Computed values

A neutral Mn-on-Se antisite defect in H₂MnSeO₅ (C2/c, no. 15) (cell size N_atoms = 36) was studied in DD-RSH-CAM (remark: not the ground state; doubtful), where its calculated largest energy gap near the Fermi level equals 2.488 eV.
Bi substituting for Se in a sheet of Si2Se (1 in 16) was studied in HISS, where its calculated largest energy gap near the Fermi level equals 0.870 eV, its calculated electronic gap between occupied and empty levels equals 0.870 eV, its cell spin magnetic moment equals 1 μ_B and its maximum spin magnetic moment on a single atom equals 0.333 μ_B.
Ca₂Bi₂Se₅ (P-3m1, no. 164) was studied in DD-RSH-CAM, where its calculated largest energy gap near the Fermi level equals 1.565 eV and its calculated electronic gap between occupied and empty levels equals 1.565 eV.
Within GW (G₀W₀@r2SCAN), ordered Ba₀.₅Sr₀.₅Ga₂O₄ (Imm2, no. 44) is found to have a calculated largest energy gap near the Fermi level of 5.429 eV and a calculated electronic gap between occupied and empty levels of 5.429 eV.
Ag substituting for Cu in MgCu2SiS4 (Pmn21) (25% Ag) was studied in sX-LDA, where its calculated largest energy gap near the Fermi level equals 2.808 eV and its calculated electronic gap between occupied and empty levels equals 2.808 eV. Measurements on undoped MgCu2SiS4 (orthorhombic, Pmn21) find a band gap of 3.2 eV.
Within SCAN0, BeY3CrS7 (P63) (remark: not the ground state) is found to have a calculated largest energy gap near the Fermi level of 2.889 eV, a calculated electronic gap between occupied and empty levels of 2.889 eV and a maximum spin magnetic moment on a single atom of 3.037 μ_B.
Ag substituting for Cu in MgCu2GeTe4 (I-42m) (1 in 10) was studied in r2SCAN+SOC, where its calculated largest energy gap near the Fermi level equals 0.213 eV and its calculated electronic gap between occupied and empty levels equals 0.213 eV.
Within OFR2, a B substitutional on Be in BeSnPAs (Cc, no. 9) (sublattice concentration 1/8) is found to have a calculated largest energy gap near the Fermi level of 0.540 eV and a calculated electronic gap between occupied and empty levels of 0.000 eV.